DFT results

## Ca2Cu3Ga4Al in P-4m2, tetragonal
DFT-r2SCAN results
electrons per atom (filled shells, Al 3p): 2.4
band centre from the Fermi level (filled shells, Al 3p): -3.58 eV

## Ba2InMoO6 in R-3m, rhombohedral
r2SCAN+U results
electrons per atom (filled shells, Mo 4d): 3.5
band centre from the valence band top (filled shells, Mo 4d): -5.05 eV
electrons per atom (filled shells, O 2p): 5.0
band centre from the valence band top (filled shells, O 2p): -3.61 eV

## NaBa3TaO6 in R-3c, rhombohedral
DFT-r2SCAN results
electrons per atom (filled shells, Ba 5p): 5.9
band centre from the valence band top (filled shells, Ba 5p): -10.56 eV
electrons per atom (filled shells, Ta 5d): 2.4
band centre from the valence band top (filled shells, Ta 5d): -2.81 eV
electrons per atom (filled shells, O 2p): 5.2
band centre from the valence band top (filled shells, O 2p): -1.37 eV

## Cu2MnTe4 in Imma, orthorhombic
DFT-r2SCAN results
electrons per atom (filled shells, Te 5p): 4.5
band centre from the Fermi level (filled shells, Te 5p): -3.04 eV

## BaRuGa3 in Pm-3m
DFT-r2SCAN results
electrons per atom (filled shells, Ba 5p): 5.9
band centre from the Fermi level (filled shells, Ba 5p): -14.09 eV
electrons per atom (filled shells, Ru 4d): 7.5
band centre from the Fermi level (filled shells, Ru 4d): -3.06 eV
electrons per atom (filled shells, Ga 4s): 1.3
band centre from the Fermi level (filled shells, Ga 4s): -6.50 eV

## BaYS2 in R3m, rhombohedral
r2SCAN+rVV10 results
electrons per atom (filled shells, Ba 5p): 6.0
band centre from the Fermi level (filled shells, Ba 5p): -14.46 eV
electrons per atom (filled shells, Y 4d): 2.0
electrons per atom (filled shells, S 3p): 5.0
band centre from the Fermi level (filled shells, S 3p): -4.55 eV

## La2PdCu3Sn4 in P-4m2, tetragonal
DFT-r2SCAN results
electrons per atom (filled shells, La 5d): 2.2
band centre from the Fermi level (filled shells, La 5d): -2.23 eV
electrons per atom (filled shells, La 4f): 0.2
band centre from the Fermi level (filled shells, La 4f): -1.63 eV
electrons per atom (filled shells, Pd 4d): 9.3
band centre from the Fermi level (filled shells, Pd 4d): -3.24 eV

## SrRuRhGe2 in I-4m2, tetragonal
DFT-r2SCAN results
electrons per atom (filled shells, Ge 4p): 2.9
band centre from the Fermi level (filled shells, Ge 4p): -3.25 eV

## ZnGa4Al4 in I4/mmm
DFT-r2SCAN results
electrons per atom (filled shells, Zn 3d): 9.9
band centre from the Fermi level (filled shells, Zn 3d): -7.95 eV
electrons per atom (filled shells, Ga 4s): 1.2
band centre from the Fermi level (filled shells, Ga 4s): -5.54 eV
electrons per atom (filled shells, Ga 4p): 2.0
band centre from the Fermi level (filled shells, Ga 4p): -4.51 eV

## AgIn5Te8 in C2
r2SCAN+rVV10 results
electrons per atom (filled shells, Ag 4d): 9.9
band centre from the valence band top (filled shells, Ag 4d): -3.67 eV
electrons per atom (filled shells, In 5s): 1.1
band centre from the valence band top (filled shells, In 5s): -6.19 eV
electrons per atom (filled shells, In 5p): 1.7
electrons per atom (filled shells, Te 5s): 1.7

## Li2Ag(CO3)2 in P-1, triclinic
DFT-r2SCAN results
electrons per atom (filled shells, Ag 4d): 9.4
band centre from the valence band top (filled shells, Ag 4d): -2.93 eV
electrons per atom (filled shells, C 2p): 1.4
band centre from the valence band top (filled shells, C 2p): -6.62 eV
electrons per atom (filled shells, O 2p): 4.8
band centre from the valence band top (filled shells, O 2p): -3.81 eV

## Cu2BeSiTe4 in I-42m, tetragonal
r2SCAN+rVV10 results
electrons per atom (filled shells, Cu 3d): 9.8
band centre from the valence band top (filled shells, Cu 3d): -2.65 eV
electrons per atom (filled shells, Si 3p): 2.5
electrons per atom (filled shells, Te 5s): 1.7
band centre from the valence band top (filled shells, Te 5s): -12.16 eV
electrons per atom (filled shells, Te 5p): 4.4